We ran LDA on the tetragonal (P42/nmc) phase of HfO2 doped with Er on 6.25% of cation sites, with 1.56% of the O sites vacant for charge compensation (clamped to the polar phase's (111) plane at +2% biaxial strain, in its own lowest orientation, one quasi-random Hf30Er2O63 cell) (remark: the same calculation in r2SCAN+rVV10 missed its lab check; the tetragonal cell is distorted, and is tetragonal only on average) and found that its energy relative to the polar o-phase (Pca2_1) film is 5.8 meV per formula unit.
We ran r2SCAN on the tetragonal (P42/nmc) phase of ZrO2 doped with Sr on 6.25% of cation sites, with 3.12% of the O sites vacant for charge compensation (clamped to the polar phase's (111) plane at -2% biaxial strain, in its own lowest orientation, one quasi-random Zr30Sr2O62 cell) (remark: the same calculation in r2SCAN+rVV10 missed its lab check; the tetragonal cell has distorted in this method) and found that its energy relative to the polar o-phase (Pca2_1) film is -29.9 meV per formula unit.
We ran LDA on antipolar orthorhombic Pbca HfO2 with a beryllium cation fraction of 3.12% and a compensating oxygen-vacancy concentration of 1.56% of O sites (clamped to the polar phase's (111) plane at 0% biaxial strain, in its own lowest orientation, one quasi-random Hf31BeO63 cell) (remark: not checked against measurements) and found that its energy relative to the polar o-phase (Pca2_1) film is -12.4 meV per formula unit.
When Hf0.5Zr0.5O2, polar orthorhombic phase (Pca21) (clamped to the polar phase's (101) plane at -3% biaxial strain, in its own lowest orientation, one quasi-random Hf16Zr16O64 cell) is calculated with r2SCAN (remark: not checked against measurements), the energy relative to the polar o-phase (Pca2_1) film is 0.0 meV per formula unit.
When antipolar orthorhombic Pbca ZrO2 with an indium cation fraction of 6.25% and a compensating oxygen-vacancy concentration of 1.56% of O sites (clamped to the polar phase's (111) plane at 0% biaxial strain, in its own lowest orientation, one quasi-random Zr30In2O63 cell) is calculated with r2SCAN (remark: not checked against measurements), the energy relative to the polar o-phase (Pca2_1) film is -7.0 meV per formula unit.
When Pca2₁ Hf0.5Zr0.5O2 with 12.5% Ti on the cation sites (clamped to the polar phase's (111) plane at 0% biaxial strain, in its own lowest orientation, one quasi-random Hf14Zr14Ti4O64 cell) is calculated with LDA (remark: not checked against measurements), the energy relative to the polar o-phase (Pca2_1) film is 0.0 meV per formula unit.
We ran r²SCAN+rVV10 on polar orthorhombic (Pca21) Hf0.5Zr0.5O2 with Y on 12.5% of the cation sites and compensating vacancies on 3.12% of the O sites (clamped to the polar phase's (001) plane at 0% biaxial strain, in its own lowest orientation, one quasi-random Hf14Zr14Y4O62 cell) (remark: not checked against measurements) and found that its energy relative to the polar o-phase (Pca2_1) film is 0.0 meV per formula unit.
We ran PBEsol on polar orthorhombic (Pca21) Hf0.5Zr0.5O2 with Ba on 6.25% of the cation sites and compensating vacancies on 3.12% of the O sites (clamped to the polar phase's (001) plane at -2% biaxial strain, in its own lowest orientation, one quasi-random Hf15Zr15Ba2O62 cell) (remark: not checked against measurements) and found that its energy relative to the polar o-phase (Pca2_1) film is -21.5 meV per formula unit.